TiSn2Si3O12 (space group #3) by DFT (PBEsol) → ΔH_mix relative to TiSiO4 (P2) and SnSiO4 (P2) -4.157 meV per atom